uncovered (100) face of copper, surface Cu atom (bonded to 8 Cu, and to N of the adsorbate; 0.1 Å above the adsorbate-free surface's top heavy atom; one of 2 alike) beside the adsorbed product of the step NH3 → NH2* + H* (NH3 dissociates at a bond to H), θ = 0.99 nm⁻² / r²SCAN on r²SCAN+rVV10 geometries (remark: the product may have lower forms) / ground-state Bader charge of Cu 0.22 e / Q_Bader of Cu (final state, incl. core-hole charge) 0.70 e